A surface N atom (bonded to 2 H and Si, and to Ga of the adsorbate; 0.9 Å below the adsorbate-free surface's top heavy atom) beside intact adsorbed GaMe3 on amorphous Si3N4 surface with 4.3 NH2 and 4.3 NH groups per nm² (surface coverage 0.86 nm⁻²) was studied in HSE06 ΔSCF on r²SCAN+rVV10 geometries (remark: its lab check passed, but had no case like this; one small patch, and a learned potential made the glass; the surface is metastable, as it has a lower form), where its N 1s core ionization energy (relative to the vacuum level of the surface with no adsorbate, calibrated using one experimental peak) equals 403.06 eV and its binding energy offset of the nitrogen 1s photoemission peak from the substrate's own peak equals 1.99 eV.
An N atom (in C16H42N4Zr; bonded to 2 C and Zr; one of 2 alike) of reacted Zr(NEt2)4 (turned into C16H42N4Zr (with H2 from the slab, on O)) on α-cristobalite SiO2(101) slab with single (Q3) silanols at a coverage of 4.9 nm⁻² (surface coverage 0.61 nm⁻²) was studied in r²SCAN ΔSCF on r²SCAN+rVV10 geometries (remark: its lab check passed, but had no case like this; other products may be lower), where its N 1s core ionization energy (relative to the vacuum level of the surface with no adsorbate, calibrated using one experimental peak) equals 403.37 eV.